DFT results

Formula; System; Method; Remark; Most stable charge state over the full Si bandgap [e]
P-for-Si substitution at the (Si2O)≡Si• dangling-bond site near HfSiO₄ on Si(001); d = 0.6 Å into Si, interface 2: lower Si(001)/HfSiO₄; HSE; "one site in one model; shallow levels aren't counted"; 0.00